rev-vdW-DF2//r2SCAN+rVV10 run on amorphous SiO2 with 4.1 OH per nm², etch step (*O)2Si(OH)2 + HF(g) + H2O(g) → (*O)SiF(OH)2 + *OH + H2O(g) (HF breaking the Si-O back bond, with H2O as the proton's relay), at a site where one Si atom starts bonded to O at 1.60, O at 1.63, O at 1.64, O at 1.64 Å, 1.45 nm² cell (remark: not checked against measurements; one patch of a glass that a learned potential made; one site of one small amorphous model; the surface is metastable, as it has a lower form) finished: E_coads of both molecules before reaction (negative if bound) = -1.37 eV, ΔE_r from isolated reactants to desorbed products = -0.46 eV, overall reaction energy at the most favorable site found, separated reactants to separated products = -0.81 eV, energy of the adsorbed products relative to the separated reactants, before desorption = -1.07 eV
rev-vdW-DF2//r2SCAN+rVV10 run on β-Si3N4(0001) with 6.0 OH and 6.0 NH per nm², etch step (*N)2SiF2 + HF(g) + H2O(g) → (*N)SiF3 + *NH + H2O(g) (HF breaking the Si-N back bond, with H2O as the proton's relay; once the site has reacted with 1 HF; the site also has a dative bond to *NH2), 1.50 nm² cell (remark: not checked against measurements; the surface is metastable, as it has a lower form) finished: E_coads (both molecules before reaction, negative when bound) = -1.44 eV, relative energy of the separated products (separated reactants = 0) = -0.68 eV, reaction energy ΔE_r (free reactants to adsorbed products, desorption excluded) = -1.13 eV